Calculated properties

Q: What does HSE06-D3(BJ)//r²SCAN+rVV10 with a CCSD(T) cluster correction give for the etch step (*CH2)(*O)2SiF + HCl(g) → (*CH2)(*O)SiClF + *OH (HCl breaking the Si-O back bond; CH2 in place of one of the site's O neighbours) on α-cristobalite SiO$_{2}$ cut along the (101) plane and hydroxylated to 4.9 Q³ Si–OH groups per nm² (1.63 nm² surface cell) (remark: not checked against measurements)?
A: The E$_{ads}$ of the reactant (negative if bound) is -0.36 eV and the energy change on forming the product from the separated reactants is 0.88 eV.

Q: What does r²SCAN+rVV10 give for monoclinic (P21/c) Hf0.5Zr0.5O2 with Ge on 6.25% of the cation sites and uncompensated vacancies on 3.12% of the O sites (stress-free, one quasi-random Hf15Zr15Ge2O62 cell) (remark: not checked against measurements)?
A: The bulk modulus K (VRH) is 180 GPa and the polycrystalline shear modulus in the Hill approximation is 89 GPa.

Q: What does HSE06 ΔSCF on r²SCAN+rVV10 geometries give for a surface Hf atom (bonded to 7 O; 1.9 Å below the adsorbate-free surface's top heavy atom) beside reacted F2 (split into 2 × F (on Hf)) on hydroxylated monoclinic HfO$_{2}$(-111) surface (2.3 terminal OH/nm², 2.3 bridging OH/nm²) (coverage 0.76 × 10¹⁴ cm⁻²) (remark: its lab check passed, but had no case like this; other products may be lower; less sure for a transition metal in a compound)?
A: The Hf 4f7/2 binding energy shift relative to the substrate peak is 0.29 eV.

Q: What does HSE06 on r²SCAN geometries give for a Zn atom (bonded to 4 O; 1.66 Å from the defect) at an O vacancy (charge 0; the missing O was bonded to 1 In and 3 Zn; nearest metals Zn at 1.7 Å, Zn at 1.9 Å, In at 2.0 Å, Zn at 2.5 Å and Ga at 3.5 Å) in amorphous form of InGaZnO$_{4}$ (remark: such values missed their lab check; a learned potential made the glass; it may ionize in a larger cell)?
A: The ⁶⁷Zn C_Q is -16.9 MHz.

Task: estimate the HSE06 ΔSCF on r²SCAN geometries result for an O atom (of a hydroxyl; neighbours Zn at 2.14 Å (which has 4 O), In at 2.16 Å (6 O), In at 2.22 Å (6 O); H at 1.005 Å; 1.0 Å from the defect) at interstitial H (charge -1; as a hydroxyl; nearest metals Zn at 2.5 Å, Ga at 2.5 Å, Zn at 2.5 Å, In at 2.6 Å and In at 2.8 Å) in amorphous In-Ga-Zn-O (In:Ga:Zn = 3:1:1) (remark: a learned potential made the glass; it may ionize in a larger cell; metals trap two of the electrons, and in HSE06 such forms are almost never as stable as charge +1; includes a lasting rearrangement of the glass; without the cell's charged background, about 0.2 eV higher per unit of positive charge).
Answer: O 1s core-level binding energy shift relative to the O average in the defect-free film 0.71 eV

Task: estimate the ωB97M-V//ωB97X-D3(BJ) result for loss of neutral OH on electron ionization of gas-phase S(OH) to leave S⁺ and 2 free electrons (remark: not checked against measurements).
Answer: thermochemical threshold at 0 K 13.76 eV

Task: estimate the r²SCAN result for monoclinic (P21/c) HfO2 with Y on 12.5% of the cation sites and compensating vacancies on 3.12% of the O sites, with the dopants filling adjacent cation planes in turn, normal to the polar phase's c axis (stress-free, Hf28Y4O62 cell) (remark: not checked against measurements).
Answer: mean optical dielectric constant 4.44

Task: estimate the r²SCAN+rVV10 result for hydroxylated rutile SnO2(110), with 4.7 terminal OH and 4.7 bridging OH per nm², after adsorbing 1.6 HCl per nm² (1.29 nm² cell) (remark: from a provisional projection; sensitive to the slab's thickness).
Answer: mean Cl-Sn ICOHP for added Cl bonded to 1 Sn -4.42 eV and ⟨ICOBI⟩(Cl–Sn), added Cl, CN_Sn = 1 0.58